Computed values

When the reaction Al(N(CH3)2)(CH3)2* → Al(CH3)2* + N(CH3)2* on Mo(321) is calculated with r²SCAN+rVV10//rev-vdW-DF2 (remark: the same calculation in rev-vdW-DF2 missed its lab check), the activation barrier from the adsorbed reactant is 0.12 eV and the energy of the transition state relative to the gas-phase reactant is -3.31 eV. When the reaction Rh(acac)(CO)2* → Rh(CH3C(O)CHC(CH2)O)(CO)2* + H* on Rh(111) precovered with 5.1 H per nm² (1.57 nm² cell, acac: acetylacetonate) is calculated with optB88-vdW//rev-vdW-DF2 (remark: the same calculation in rev-vdW-DF2 missed its lab check on clean surfaces' barriers), the activation barrier from the adsorbed reactant is 0.48 eV, the energy of the transition state relative to the gas-phase reactant is -2.73 eV and the energy of the transition state less that on the clean surface, both relative to the gas is 0.11 eV.